Calculated properties

[r²SCAN] P-doped ZnTe (F-43m, 5.6×10²⁰ cm⁻³, 3.12% of Te sites substituted), periodically repeated neutral impurity, at the pure host's r2SCAN+rVV10 lattice constants, SOC not included (remark: the same calculation in HSE06 missed its lab check): calculated bandgap shift upon doping, measured between the host-like band edges = -0.034 eV
[r²SCAN] OH-terminated a-InGaZnO₄, reconstructed, then dosed with HF at 0.9 nm⁻², recoil ejection of GaF from the surface, recoil group: whole GaF, direction: outward normal, Ga-O bonds to surface: 4, depth of group's Ga below highest atom: 1.70 Å, cell: 1.16 nm², temperature: 0 K (remark: a learned potential made the glass): mean length of its Ga–O bonds with the surface prior to the kick = 1.93 angstrom, r(Ga–F) within the group, before the kick = 1.86 angstrom, net Bader (AIM) charge on the group in the pre-recoil state = 1.17 e, q_Bader of the kicked Ga (before the kick) = 1.96 e, pre-recoil average Bader net charge of the oxygen atoms bonded to it = -1.29 e
[DD-PBE0 on HSE06 geometries] 4H-SiC [P63mc], B on Si's site next to Cl on C's site, 4H polytype, charge -1, spin 1/2, on the hexagonal site of C and the quasi-cubic site of Si, about C1 symmetry, nucleus: C with 4 Si at 1.88 to 1.89 Å, 4.42 Å from the atom with the most spin: isotropic ¹³C hyperfine coupling constant = 23.5 MHz, dipolar part of the ¹³C hyperfine interaction, (A∥ − A_iso)/2 = 1.47 MHz, ∫(ρ↑ − ρ↓) dV over the atom's Voronoi cell = 0.016 electrons
[r2SCAN ΔSCF on r2SCAN+rVV10 geometries] clean Si-Co-Si trilayer-terminated CoSi₂(111), surface Si atom (bonded to 3 Co and 3 Si, and to Cl of the adsorbate; 0.1 Å below the adsorbate-free surface's top heavy atom) beside reacted GaCl3 (split into Cl2Ga (on Co and Si) and Cl (on Co and Si)), adsorbate coverage of 0.91 per nm² (remark: its lab check passed, but had no case like this; other products may be lower): Si 2p3/2 BE (vs. E_F, one-point calibration to experiment) = 99.48 eV, Si 2p3/2 chemical shift referenced to the substrate's own Si 2p3/2 line = 0.10 eV, Si 2p3/2 core-level shift excluding final-state screening, relative to the same line of the substrate = 0.19 eV, core-hole screening contribution to the Si 2p3/2 BE shift relative to the substrate signal = -0.09 eV
[r2SCAN ΔSCF on r2SCAN+rVV10 geometries] bare Cu(111) slab, O atom (bonded to C and Si, and to Cu of the surface; one of 2 alike) of intact adsorbed SiMe2(OMe)2, adsorbate coverage of 1.14 per nm² (remark: not checked against measurements): initial-state part of the O 1s shift (relative to O bonded to C and Si in gaseous SiMe2(OMe)2, after adding the adsorbate-free surface's work function) = 2.23 eV
[rev-vdW-DF2] NiCl₂ adsorbed on the mixed nickel/silicon-terminated (111) face of NiSi already covered with 2.6 hydrogen atoms per square nanometer, 1.16 nm² surface supercell (remark: this method missed its lab check on clean surfaces; the layer rearranges into a higher form than its reference, and a lower one may exist; it may split as it lands): binding energy to the surface (negative if bound) = -4.00 eV, change in E_ads with respect to the pristine surface (positive = less strongly bound) = 0.14 eV
[LAK] La on Hf's site in a stack of monoclinic HfO₂(010) between TiN(001) electrodes with 3.7 more O per nm², interface 1, m-HfO₂ side, 8.4 Å from the electrode's surface plane, site bonded to 7 O, 9.4×10¹³ /cm² (remark: one site in one model; not checked against measurements): defect formation energy at the Fermi energy of the electrode relative to double-hcp lanthanum and hcp hafnium = 1.87 eV
[transition-state theory with Eckart tunneling on PBE0-D3(BJ)//ωB97X-D3(BJ)] the gas-phase abstraction Ta(N(CH3)2)5 + CH3 → Ta(CH3NCH2)(N(CH3)2)4 + CH4 (remark: not checked against measurements): log₁₀ of the rate coefficient in cm³ molecule⁻¹ s⁻¹ at 100 °C in the high-pressure limit = -15.0, log₁₀ of the rate coefficient in cm³ molecule⁻¹ s⁻¹ at 200 °C in the high-pressure limit = -14.6, log₁₀ of the rate coefficient in cm³ molecule⁻¹ s⁻¹ at 300 °C in the high-pressure limit = -14.3, log₁₀ of the rate coefficient in cm³ molecule⁻¹ s⁻¹ at 400 °C in the high-pressure limit = -14.1
[rev-vdW-DF2//r2SCAN+rVV10] a-AlOF, ligand transfer F* + Ga(CH3)3 → CH3* + GaF(CH3)2, which hands CH3 to a top Al atom (originally bonded to 4 F and 2 O), surface unit cell of 1.39 nm² (remark: not checked against measurements; one site of one small amorphous model; the ligand ends on another atom; the starting site has a lower form): reaction energy at infinite separation of both reactants and products = 0.83 eV, product desorption energy = 0.88 eV
[r2SCAN on r2SCAN+rVV10 geometries] F-terminated Si(100)-(2×1) (one F per dimer atom), N atom (in C2H8NSi; bonded to 2 C and Si) of reacted SiH3(NMe2) (split into C2H8FNSi (with F from the slab, with no bond to the surface) and H (on Si)), adsorbate coverage of 0.85 per nm² (remark: other products may be lower): ground-state Bader charge of N = -1.58 e, final-state Bader charge of N, including the core-hole charge = -1.34 e, gain in QTAIM electron population of the adsorbate due to the core hole (exaggerates the charge transfer) = 0.09
[r²SCAN] amorphous mixed oxide of indium, gallium and zinc in the atomic proportions 1:3:2, O atom (bonded to 2 Ga and 1 Zn; 2.93 Å from the defect) at interstitial H (charge -1; as a hydroxyl; nearest metals Ga at 2.3 Å, Zn at 2.4 Å, Zn at 2.7 Å, In at 2.8 Å and Ga at 2.8 Å) (remark: not checked against measurements; a learned potential made the glass; metals trap two of the electrons, and in HSE06 such forms are almost never as stable as charge +1; includes a lasting rearrangement of the glass; without the cell's charged background, about 0.2 eV higher per unit of positive charge; with the core hole its sign may differ): O 1s BE shift (initial state only) vs. mean O BE of the defect-free film = 0.22 eV, ΔE_B(O 1s, initial state) with respect to the same site in the defect-free cell = -0.03 eV
[r²SCAN] TiAl₃ [I4/mmm], Arᵢ center, lowest-energy site, Ar kicks out Al and occupies its site, Ar coordinated by 4 Ti and 8 Al, host Al displaced off-lattice: d_min(Ar-Ti) = 2.73 angstrom, d_min(Ar-Al) = 2.96 angstrom, distance from Ar to the nearest ideal Al lattice site (vacant) = 0.02 angstrom
[harmonic transition-state theory on r2SCAN+rVV10//rev-vdW-DF2] elementary step CH₃CH(CH₃)OH* ⟶ CH₃CH(CH₂)OH* + H* on a Ru(0001) surface precovered with 1,5-cyclooctadiene at 1.3 nm⁻², 1.59 nm² cell, cod: 1,5-cyclooctadiene (remark: the same calculation in rev-vdW-DF2 missed its lab check on clean surfaces' barriers; any barrier to entering the layer is left out; may be too fast, as any rise to the separated fragments isn't counted): log10(s_r) at 300 °C, with s_r the reactive sticking coefficient without blocking by the layer = -1.7
[r2SCAN with HSE06 band edges] rhombohedral LaAlO₃, C_La center, optimal growth conditions for doping, C at 0 eV and La at -6.12 eV on a chemical-potential scale where the pure elements are 0 (remark: an unsure finite-size correction; not checked against measurements): formation energy in the -3 charge state with the Fermi level at the valence band maximum = 17.62 eV
[optB88-vdW on rev-vdW-DF2 geometries] uncoated RuO₂(110) substrate, ordered monolayer of the carboxylic acid C9H18O2 (R-COOH → RCOO* + H*, R = octyl, H* on a surface anion) (remark: not checked against measurements; r2SCAN+rVV10's magnetism here may be an artefact; a small difference, which magnifies errors; at one density or more, without spin, though the layer may be magnetic): differential reaction energy per molecule from 2.55 to 3.40 molecules/nm² (negative = favorable) = -2.5 eV
[CCSD(T)//ωB97X-D3(BJ)] gaseous GeCl2(PMe3), name: dichloro(trimethylphosphine)germanium (remark: not checked against measurements): first vertical ionization energy = 8.44 eV, adiabatic IE = 7.81 eV, EA_ad = 0.59 eV, VDE (anion) = 2.27 eV
[r2SCAN on HSE06 geometries] HfSiO4 [I41/amd], Ti on Hf's site next to a vacancy of O, charge +1, spin 1/2, about Cs symmetry, nucleus: O with 1 Si at 1.62 Å, 1 Ti at 2.02 Å and 1 Hf at 2.20 Å, 2.02 Å from the atom with the most spin (remark: in a test radical the isotropic part was over 25% off the all-electron value): ¹⁷O Fermi contact term = 3.32 MHz, electron–nuclear dipolar coupling constant T for ¹⁷O (A∥ = A_iso + 2T) = -1.60 MHz
[B3LYP-D4/C-PCM] reaction intermediate for cleavage of the Hf–O bond in Hf(OH)F₂-OHf(OH)₃ (HfO₂ cluster model) by HCl in aqueous solution, 3 further explicit waters, etchant at 1 mol/L, its parts already together, a path on which the metal first binds the new group; at this point: with the bond whole and a new group other than water on the metal: Hf-O bond distance (bond to the leaving group) = 2.150 angstrom, hafnium–chlorine distance in the new bond = 2.549 angstrom, ∠(new ligand–central atom–leaving group) = 89 degrees
[optB86b-vdW on r2SCAN geometries] IrSi [Pnma], vacancy-mediated migration of manganese, Ir sublattice, paired with V_Ir, lattice parameters b < a < c (remark: not checked against measurements; activation energies built on it missed their lab check): diffusion barrier along [010] = 2.59 eV, upper bound on the 3D migration barrier = 2.75 eV, maximum saddle-point energy of the dopant-moving jumps, with the lowest dopant–vacancy pair as zero = 2.59 eV
[ωB97X-D3(BJ)] the gas-phase ligand exchange MoF5 + SiH2Cl2 → MoHF4 + SiHCl2F: Mo-H bond length in the first product (bond formed by the reaction) = 1.65 angstrom, first-product Mayer bond order for the newly created Mo–H bond = 0.97, Hirshfeld atomic charge of molybdenum in product 1 = 0.96 e, distance between the newly bonded Si and F atoms in the second product = 1.59 angstrom, Si–F Mayer bond order in the second product (new bond) = 1.15, Hirshfeld charge at the Si center of the second product = 0.43 e
[HSE06 ΔSCF on r2SCAN+rVV10 geometries] hydroxyl-covered monoclinic HfO₂(1̄11) with OH densities of 2.3 nm⁻² (terminal) and 2.3 nm⁻² (bridging), O atom (in C6H14O3V; bonded to V) of the adsorbed product of the step O-H* + VO(OiPr)3 → O-VO(OiPr)2* + iPrOH, adsorbate coverage of 0.76 per nm² (remark: its lab check passed, but had no case like this; the product may have lower forms): binding energy E_b of the oxygen 1s level with respect to the vacuum level of the surface without adsorbates (calibrated to one measured line) = 535.74 eV, O 1s chemical shift referenced to the substrate's own O 1s line = 0.55 eV
[rev-vdW-DF2] breakdown of Hf(HI)NI already adsorbed on Hf/N-terminated HfN(100) into HfNI* and HI* (remark: a lower path, on which other bonds change too, may exist; freeing the products takes more than this barrier; the saddle is mainly another motion than the bond's breaking; a reactant or product has no intact minimum): r(Hf···I) of the scissile bond in the transition structure = 3.25 angstrom, modulus of the imaginary harmonic frequency of the transition structure on a rigid slab = 20 cm^-1, total net Bader charge of the adsorbed species in the TS geometry = -0.82 e, ΔZPE‡ (forward) = 0.04 eV
[rev-vdW-DF2//r2SCAN+rVV10] 3/4-ML Cl-covered GaN(0001) (ML = one Cl per top Ga), reaction Ga(OiPr)* + Cl* + iPrOH(g) → Ga(OiPr)2* + HCl(g) at a top Ga atom (originally bonded to 3 N and 2 Cl), surface unit cell of 1.05 nm² (remark: not checked against measurements; a state may be metastable; the polar slab has an unscreened field): energy change on ligand uptake = 0.83 eV
[HSE] interstitial H near the interface of HfO2 on In-terminated InP(001), 1.3 Å into the InP from interface 2, the lower cation-terminated (001) face of InP against HfO2, bonded to 1 O at charge +1, bonded to 1 Hf + 1 In at charge -1, Fermi level at the VBM of InP, against H2 molecules (remark: one site in one model; not checked against measurements): formation energy of the defect with charge q = 0 = 1.70 eV